{"formula": "RbPrSe2", "sg": "R-3m", "xc": "GGA-PBEsol", "f-electron excitation energy to the unoccupied bands in the Hubbard-I approximation [eV]": 4.7}
{"formula": "MoS2: monolayer MoS2 with 3 O added, structure 72b878", "xc": "r²SCAN", "energy change from the start [eV]": -6.11}
{"formula": "CaPt3S4", "sg": "Pm-3n", "case": "(211) surface", "xc": "r2SCAN+rVV10", "ionisation energy [eV]": 5.47}
{"formula": "LiSrPd4", "sg": "Cmmm, orthorhombic", "xc": "DFT-LDA", "net magnetic moment μ [μB/atom]": 0.00}
{"formula": "SmOsIrP2", "sg": "P4/nmm, tetragonal", "xc": "r²SCAN", "cell volume per atom [Å3/atom]": 16.4}
{"formula": "CaAl2Si2-type BaCd2As2", "xc": "r2SCAN+rVV10", "density ρ [g cm⁻³]": 6.25, "energy above the lowest-energy combination of other phases [meV per atom]": -87, "E_coh [eV atom⁻¹]": 3.00}
{"formula": "InAs:Be (47% GaAs, [Be] = 10^19.3 cm⁻³, growth temperature 900 °C, anion share 0.7)", "xc": "r2SCAN", "base-10 logarithm of the hole concentration per cm³": 19.30, "acceptor binding energy [eV]": 0.0173, "thermodynamic supersaturation [eV]": -0.431}
{"formula": "double perovskite Ba2MgWO6", "sg": "Fm-3m", "xc": "HSE", "calculated band gap [eV]": 4.34}